Simulation summary

Calculations on W3MoSe6Te2 in P3m1, No. 156 with PBE+D3(BJ) yield a computed widest gap near the Fermi level of 0.323 eV and a computed gap between filled and empty levels of 0.323 eV.